{"formula": "Si-O bond breaking by HF(aq) in SiO2 modeled as a SiF3-OSiH3 cluster", "case": "6 extra explicit H2O, [etchant] = 1 M, associative pathway", "xc": "LC-ωPBE-D3(BJ)/SMD//B3LYP-D4", "remark": "this method missed its lab check", "Gibbs energy of the reactant complex relative to the separated reactants (25 °C) [kJ/mol]": 31.8, "Gibbs energy of the first intermediate relative to the separated reactants (adduct, 25 °C) [kJ/mol]": -8.2, "Gibbs energy of the second transition state relative to the separated reactants (Si-O forms, 25 °C) [kJ/mol]": 20.7, "Gibbs energy of the second intermediate relative to the separated reactants (adduct, 25 °C) [kJ/mol]": -0.3, "Gibbs energy of the third intermediate relative to the separated reactants (adduct, 25 °C) [kJ/mol]": -6.5, "Gibbs energy of the fourth transition state relative to the separated reactants (Si-O breaks and H transfer, 25 °C) [kJ/mol]": 18.8}
{"formula": "aqueous cleavage of the Si-Si bond of Si(OH)2-Si on an edge of a ten-atom silicon cage capped with H, as on a (100) face (a cluster model of silicon), by water (helped by NH3)", "case": "3 extra explicit H2O, [etchant] = 1 M, associative pathway", "xc": "r²SCAN-D4/SMD//B3LYP-D4", "remark": "this method missed its lab check", "Gibbs energy of the reactant complex relative to the separated reactants (25 °C) [kJ/mol]": -4.2, "Gibbs energy of the first transition state relative to the separated reactants (Si-O forms and H transfer, 25 °C) [kJ/mol]": 36.6, "Gibbs energy of the first intermediate relative to the separated reactants (adduct, 25 °C) [kJ/mol]": 28.0, "Gibbs energy of the second transition state relative to the separated reactants (Si-Si breaks, 25 °C) [kJ/mol]": 28.9, "Gibbs energy of the second intermediate relative to the separated reactants (with the bond broken and a new group on the center, 25 °C) [kJ/mol]": -0.9, "Gibbs energy of the third transition state relative to the separated reactants (H transfer, 25 °C) [kJ/mol]": 0.6}
{"formula": "Si-N bond-breaking reaction in wet etching of silicon nitride by aqueous H3PO4 plus H3O⁺ (cluster model SiH(OH)2-NHSiH3)", "case": "extra explicit H2O: 3, etchant: 1 mol/L, preassociated, mechanism: associative", "xc": "LC-ωPBE-D3(BJ)/SMD//B3LYP-D4", "remark": "this method missed its lab check", "Gibbs energy of the reactant complex relative to the separated reactants (25 °C) [kJ/mol]": 17.2, "Gibbs energy of the first transition state relative to the separated reactants (Si-O forms and H transfer, 25 °C) [kJ/mol]": 17.3, "Gibbs energy of the intermediate relative to the separated reactants (adduct, 25 °C) [kJ/mol]": 0.7, "Gibbs energy of the second transition state relative to the separated reactants (Si-N breaks, 25 °C) [kJ/mol]": 12.2, "Gibbs energy of the product complex relative to the separated reactants (25 °C) [kJ/mol]": -49.8}
{"formula": "aqueous cleavage of the Si-O bond of Si(OH)3-OAs(OH)2 (a cluster model of arsenic-doped oxide) by HF with H3PO4", "case": "extra explicit H2O: 3, etchant: 1 mol/L, preassociated, mechanism: associative", "xc": "LC-ωPBE-D3(BJ)/SMD//B3LYP-D4", "remark": "this method missed its lab check", "Gibbs energy of the reactant complex relative to the separated reactants (25 °C) [kJ/mol]": 13.9, "Gibbs energy of the first transition state relative to the separated reactants (Si-F forms and H transfer, 25 °C) [kJ/mol]": 51.0, "Gibbs energy of the first intermediate relative to the separated reactants (adduct, 25 °C) [kJ/mol]": 19.3, "Gibbs energy of the second transition state relative to the separated reactants (H transfer, 25 °C) [kJ/mol]": 23.4, "Gibbs energy of the second intermediate relative to the separated reactants (adduct, 25 °C) [kJ/mol]": 23.2, "Gibbs energy of the third transition state relative to the separated reactants (Si-O breaks, 25 °C) [kJ/mol]": 39.4}
{"formula": "aqueous OH⁻ etching of the ring Si–Si bond SiH(OH)-SiH2 in SiH(OH)(SiH2)5, a cluster model of a-Si", "case": "3 extra explicit H2O, [etchant] = 1 M, associative pathway", "xc": "PBE0-D3(BJ)/SMD//B3LYP-D4", "remark": "this method missed its lab check", "Gibbs energy of the reactant complex relative to the separated reactants (25 °C) [kJ/mol]": -18.1, "Gibbs energy of the first transition state relative to the separated reactants (Si-O forms, 25 °C) [kJ/mol]": 43.2, "Gibbs energy of the first intermediate relative to the separated reactants (adduct, 25 °C) [kJ/mol]": 12.5, "Gibbs energy of the second transition state relative to the separated reactants (Si-Si breaks, 25 °C) [kJ/mol]": 17.1, "Gibbs energy of the second intermediate relative to the separated reactants (with the bond broken and a new group on the center, 25 °C) [kJ/mol]": -8.6, "Gibbs energy of the third transition state relative to the separated reactants (H transfer, 25 °C) [kJ/mol]": -4.4}
{"formula": "the aqueous cleavage of the Ti-O bond of TiF3-OTi(OH)3 (a cluster model of TiO2) by HF with H3O⁺", "case": "3 further explicit waters, etchant at 1 mol/L, its parts already together, a path on which the metal first binds the new group", "xc": "ωB97M-V/C-PCM//B3LYP-D4", "remark": "this method missed its lab check; includes the metal's uptake of water; the metal may hold too few waters; forms with a further bridge, which can be much lower, were left out", "Gibbs energy of the reactant complex relative to the separated reactants (25 °C) [kJ/mol]": -80.2, "Gibbs energy of the intermediate relative to the separated reactants (with the bond whole and a new group other than water on the metal, 25 °C) [kJ/mol]": -101.0, "Gibbs energy of the product complex relative to the separated reactants (25 °C) [kJ/mol]": -92.9}
{"formula": "the aqueous cleavage of the Mo-O bond of MoO2(OH)-OMoO2OH (a cluster model of MoO3) by HF2⁻", "case": "2 further explicit waters, etchant at 1 mol/L, a path on which the metal first binds the new group", "xc": "ωB97M-V/C-PCM//B3LYP-D4", "remark": "this method missed its lab check; includes the metal's uptake of water; the metal may hold too few waters; forms with a further bridge, which can be much lower, were left out", "Gibbs energy of the reactant complex relative to the separated reactants (25 °C) [kJ/mol]": -48.0, "Gibbs energy of the first transition state relative to the separated reactants (Mo-F forms, 25 °C) [kJ/mol]": -46.4, "Gibbs energy of the first intermediate relative to the separated reactants (with the bond whole and a new group other than water on the metal, 25 °C) [kJ/mol]": -68.4, "Gibbs energy of the second transition state relative to the separated reactants (Mo-F forms and H transfer, 25 °C) [kJ/mol]": -53.7, "Gibbs energy of the second intermediate relative to the separated reactants (with the bond whole and a new group other than water on the metal, 25 °C) [kJ/mol]": -80.3, "Gibbs energy of the third transition state relative to the separated reactants (H transfer, 25 °C) [kJ/mol]": -54.3}
{"formula": "Ge-O bond breaking by HF(aq) in SiGe modeled as a GeH(SiH3)2-OH cluster", "case": "3 extra explicit H2O, [etchant] = 1 M, associative pathway", "xc": "r²SCAN-D4/SMD//B3LYP-D4", "remark": "this method missed its lab check", "Gibbs energy of the reactant complex relative to the separated reactants (25 °C) [kJ/mol]": 14.6, "Gibbs energy of the first transition state relative to the separated reactants (Ge-F forms and 4 H transfers, 25 °C) [kJ/mol]": 51.6, "Gibbs energy of the intermediate relative to the separated reactants (adduct, 25 °C) [kJ/mol]": 9.1, "Gibbs energy of the product complex relative to the separated reactants (25 °C) [kJ/mol]": 11.1}
{"formula": "the aqueous oxidation of the Si-H bond of Si-H at a corner of a ten-atom cage cut from silicon and capped with H, as on a (111) face (a cluster model of silicon) by ClO⁻", "case": "3 further explicit waters, etchant at 1 mol/L, multistep oxidation", "xc": "PBE0-D3(BJ)/SMD//B3LYP-D4", "remark": "this method missed its lab check", "Gibbs energy of the reactant complex relative to the separated reactants (25 °C) [kJ/mol]": 44.5, "Gibbs energy of the first transition state relative to the separated reactants (Si-O forms, 25 °C) [kJ/mol]": 57.6, "Gibbs energy of the intermediate relative to the separated reactants (adduct, 25 °C) [kJ/mol]": 43.0, "Gibbs energy of the second transition state relative to the separated reactants (H-O forms, Si-H breaks and O-Cl breaks, 25 °C) [kJ/mol]": 76.4, "Gibbs energy of the product complex relative to the separated reactants (25 °C) [kJ/mol]": -356.3}
{"formula": "Ti-O bond breaking by HF(aq) in TiO2 modeled as a Ti(OH)3-OTi(OH)3 cluster", "case": "pathway with the entering group first bound to the metal, at 1 M etchant with 4 more explicit waters", "xc": "ωB97M-V/C-PCM//B3LYP-D4", "remark": "this method missed its lab check; includes the metal's uptake of water; the metal may hold too few waters; forms with a further bridge, which can be much lower, were left out", "Gibbs energy of the reactant complex relative to the separated reactants (25 °C) [kJ/mol]": -7.0, "Gibbs energy of the first transition state relative to the separated reactants (Ti-F forms, 25 °C) [kJ/mol]": 5.7, "Gibbs energy of the intermediate relative to the separated reactants (with the bond whole and a new group other than water on the metal, 25 °C) [kJ/mol]": -58.5, "Gibbs energy of the second transition state relative to the separated reactants (Ti-O breaks, 25 °C) [kJ/mol]": -6.6, "Gibbs energy of the product complex relative to the separated reactants (25 °C) [kJ/mol]": -12.3}
{"formula": "aqueous cleavage of the Si-Ge bond of Si(OH)2-Ge on an edge of a ten-atom cage cut from silicon and capped with H, as on a (100) face, with Si elsewhere (a cluster model of SiGe) by water", "case": "model with 3 extra explicit waters, reacting associatively in pure water", "xc": "r²SCAN-D4/SMD//B3LYP-D4", "remark": "this method missed its lab check", "Gibbs energy of the reactant complex relative to the separated reactants (25 °C) [kJ/mol]": 1.5, "Gibbs energy of the first transition state relative to the separated reactants (Si-O forms, 25 °C) [kJ/mol]": 46.9, "Gibbs energy of the first intermediate relative to the separated reactants (adduct, 25 °C) [kJ/mol]": 39.6, "Gibbs energy of the second transition state relative to the separated reactants (Si-Ge breaks and H transfer, 25 °C) [kJ/mol]": 40.5, "Gibbs energy of the second intermediate relative to the separated reactants (with the bond broken and a new group on the center, 25 °C) [kJ/mol]": 32.7, "Gibbs energy of the third transition state relative to the separated reactants (2 H transfers, 25 °C) [kJ/mol]": 29.1}
{"formula": "reaction of F⁻(aq) with the low-k SiOCH model cluster Si(OH)3-CH3 that breaks the Si–C bond", "case": "4 extra explicit H2O, [etchant] = 1 M, associative pathway", "xc": "ωB97M-V/C-PCM//B3LYP-D4", "remark": "this method missed its lab check", "Gibbs energy of the reactant complex relative to the separated reactants (25 °C) [kJ/mol]": 5.8, "Gibbs energy of the first transition state relative to the separated reactants (Si-F forms, 25 °C) [kJ/mol]": 48.9, "Gibbs energy of the intermediate relative to the separated reactants (adduct, 25 °C) [kJ/mol]": 36.3, "Gibbs energy of the second transition state relative to the separated reactants (Si-C breaks and H transfer, 25 °C) [kJ/mol]": 154.6, "Gibbs energy of the product complex relative to the separated reactants (25 °C) [kJ/mol]": -71.4}
{"formula": "the aqueous cleavage of the Si-O bond of Si(NH2)3-OSiH3 (a cluster model of silicon oxynitride) by H3PO4 with H3O⁺", "case": "3 further explicit waters, etchant at 1 mol/L, its parts already together, associative path", "xc": "PBE0-D3(BJ)/SMD//B3LYP-D4", "remark": "this method missed its lab check", "Gibbs energy of the reactant complex relative to the separated reactants (25 °C) [kJ/mol]": -35.3, "Gibbs energy of the first transition state relative to the separated reactants (Si-O forms, 25 °C) [kJ/mol]": -12.8, "Gibbs energy of the first intermediate relative to the separated reactants (adduct, 25 °C) [kJ/mol]": -105.4, "Gibbs energy of the second transition state relative to the separated reactants (2 H transfers, 25 °C) [kJ/mol]": -83.9, "Gibbs energy of the second intermediate relative to the separated reactants (adduct, 25 °C) [kJ/mol]": -90.5, "Gibbs energy of the third transition state relative to the separated reactants (Si-O forms and H transfer, 25 °C) [kJ/mol]": -73.0}
{"formula": "Si-O bond cleavage in the Si(OH)3-OC2H5 cluster model of deposited SiO2 by the OH⁻ anion in aqueous solution", "case": "3 extra explicit H2O, [etchant] = 1 M, associative pathway", "xc": "PBE0-D3(BJ)/SMD//B3LYP-D4", "remark": "this method missed its lab check", "Gibbs energy of the reactant complex relative to the separated reactants (25 °C) [kJ/mol]": -8.5, "Gibbs energy of the first transition state relative to the separated reactants (Si-O forms, 25 °C) [kJ/mol]": 44.4, "Gibbs energy of the intermediate relative to the separated reactants (adduct, 25 °C) [kJ/mol]": 20.5, "Gibbs energy of the second transition state relative to the separated reactants (Si-O breaks, 25 °C) [kJ/mol]": 40.1, "Gibbs energy of the product complex relative to the separated reactants (25 °C) [kJ/mol]": -15.9}
{"formula": "Si-H scission in the SiGe cluster model Si(GeH3)3-H by HF in the presence of H3O⁺ in water", "case": "3 additional explicit water molecules, 1 M preassociated etchant, direct pathway without adduct formation", "xc": "ωB97M-V/C-PCM//B3LYP-D4", "remark": "this method missed its lab check", "Gibbs energy of the reactant complex relative to the separated reactants (25 °C) [kJ/mol]": 49.5, "Gibbs energy of the transition state relative to the separated reactants (Si-F forms, Si-H breaks and 3 H transfers, 25 °C) [kJ/mol]": 128.2, "Gibbs energy of the product complex relative to the separated reactants (25 °C) [kJ/mol]": -20.3}
{"formula": "the aqueous cleavage of the Ti-O bond of Ti(OH)3-OTi(OH)3 (a cluster model of TiO2) by F⁻", "case": "4 further explicit waters, etchant at 1 mol/L, a path on which the metal first binds the new group", "xc": "r²SCAN-D4/SMD//B3LYP-D4", "remark": "this method missed its lab check; includes the metal's uptake of water; the metal may hold too few waters; forms with a further bridge, which can be much lower, were left out", "Gibbs energy of the reactant complex relative to the separated reactants (25 °C) [kJ/mol]": -10.3, "Gibbs energy of the first transition state relative to the separated reactants (Ti-F forms, 25 °C) [kJ/mol]": -1.8, "Gibbs energy of the intermediate relative to the separated reactants (with the bond whole and a new group other than water on the metal, 25 °C) [kJ/mol]": -23.8, "Gibbs energy of the second transition state relative to the separated reactants (Ti-O breaks, 25 °C) [kJ/mol]": 15.8, "Gibbs energy of the product complex relative to the separated reactants (25 °C) [kJ/mol]": -2.6}